hybrid DFT (HSE06) predicts that PdAl2 in Fm-3m (+3.6% biaxial strain in the (001) plane, other dimensions held) has a DOS within ~0.2 eV of E_F of 0.345 states/eV per atom, a mean magnitude of the group velocity on the Fermi surface of 12.08 10⁵ m/s, an E_strain of 32.48 meV/atom and an average in-plane stress (tensile positive) of 7.801 GPa.
PBEsol+SOC gives ZrPdNiSi2 in I-4m2 a DOS within ~0.2 eV of E_F of 0.604 states/eV per atom.
DFT (LDA) predicts that LaMo2Si2C in P4/mmm has a DOS within ~0.2 eV of E_F of 0.511 states/eV per atom.
DFT (r2SCAN) gives ZrIr2Cu in P4/mmm a DOS within ~0.2 eV of E_F of 0.785 states/eV per atom, a mean magnitude of the group velocity on the Fermi surface of 3.300 10⁵ m/s, a Drude plasma energy ħω_p averaged over directions of 4.598 eV, an in-plane Drude plasma frequency of 5.058 eV, a Drude ħω_p (c-axis component) of 3.502 eV and a bulk resistivity × MFP, directional mean of 10.65 10⁻¹⁶ Ω m².